Calculated properties

Calculations on Cd$_{3}$FeO$_{4}$ (Fmmm, orthorhombic) with GGA-PBE (remark: not the ground state) yield a net magnetic moment μ of 0.31 μB/atom.
With GGA-PBEsol, we obtain for hexagonal FeTe (P63/mmc) a net magnetic moment μ of 0.75 μB/atom.
Calculations on the (10-10) surface of CdMn3Te4 (P-3m1) (11.0 Å film) with GGA-PBE (remark: not the ground state) yield a net magnetic moment μ of 1.58 μB/atom.
With PW91, we obtain for face-centered cubic Ni (remark: doubtful) a net magnetic moment μ of 0.59 μB/atom. In the lab, Ni (Fm-3m) shows a saturation moment per atom of 0.616 μB (near 0 K).
Calculations on the (111) facet of bcc Fe (14.6 Å film) with GGA-PBEsol yield a net magnetic moment μ of 2.28 μB/atom.
With GGA-PBEsol, we obtain for MnReNi$_{4}$In$_{2}$ (P4/mmm, tetragonal) a net magnetic moment μ of 0.59 μB/atom.
With GGA-PBE, we obtain for the (100) facet of MnSnGe (P4/nmm, tetragonal) (8.6 Å film) (remark: not the ground state) a net magnetic moment μ of 0.81 μB/atom.
Calculations on a sheet of VSnSe4 (P2/m) (1 layer) with vdW-DF-cx yield a net magnetic moment μ of 0.17 μB/atom.
With RPBE, we obtain for CrFeS$_{2}$ (P-3m1, trigonal) a net magnetic moment μ of 1.51 μB/atom.
With GGA-PBE, we obtain for the (110) facet of CsCl-type FeAl (8.1 Å film) a net magnetic moment μ of 0.71 μB/atom.
With GGA-PBE, we obtain for the (110) facet of CsCl-type CoTi (8.4 Å film) a net magnetic moment μ of 0.11 μB/atom.
With WC, we obtain for the (001) surface of MoFe2B4 (Immm) (18.8 Å film) a net magnetic moment μ of 0.29 μB/atom.